DFT results

| Crystal | Space group | Functional | Energy of mixing from In3GaSb4 and In3AlSb4 in the I-42m structure [meV/atom] |
|---|---|---|---|
| GaAlIn6Sb8 | No. 38 | DFT-r2SCAN | 0.040 |